{"compound": "Cd5Se4S(11-20)", "space_group": "#156", "method": "r2SCAN+rVV10", "surface energy per unit area [J/m^2]": 0.5}
{"compound": "Ti2FeCoSb2", "space_group": "R3m", "system": "(01-15) surface", "method": "DFT-r2SCAN", "surface energy per unit area [J/m^2]": 1.7}
{"compound": "Zr3SiN(131)", "space_group": "#63", "method": "r2SCAN+rVV10", "surface energy per unit area [J/m^2]": 2.3}
{"compound": "CaGe(PO4)2(20-1)", "space_group": "#15", "method": "DFT-r2SCAN", "surface energy per unit area [J/m^2]": 0.9}
{"compound": "Y6GaTe2S3(010)", "space_group": "#12", "method": "r2SCAN+rVV10", "surface energy per unit area [J/m^2]": 0.9}
{"compound": "Hg2MoO3(SeO3)", "space_group": "Pbcm", "system": "(120) surface", "method": "DFT-r2SCAN", "remark": "perhaps lowered by a distortion", "surface energy per unit area [J/m^2]": 0.3}
{"compound": "Hg2I3Br(20-3)", "space_group": "#8", "method": "r2SCAN+rVV10", "surface energy per unit area [J/m^2]": 0.2}
{"compound": "Tl2ThTe3(001)", "space_group": "#12", "method": "DFT-r2SCAN", "surface energy per unit area [J/m^2]": 0.2}
{"compound": "Cu2GaBSe4(102)", "space_group": "#82", "method": "DFT-r2SCAN", "surface energy per unit area [J/m^2]": 0.4}
{"compound": "PtPb2", "space_group": "I4/mcm", "system": "(310) surface", "method": "r2SCAN+rVV10", "surface energy per unit area [J/m^2]": 0.7}
{"compound": "AgTaO3", "space_group": "R-3c", "system": "(01-18) surface", "method": "DFT-r2SCAN", "surface energy per unit area [J/m^2]": 1.0}
{"compound": "La2AgN(101)", "space_group": "#63", "method": "DFT-r2SCAN", "remark": "perhaps lowered by a distortion", "surface energy per unit area [J/m^2]": 0.9}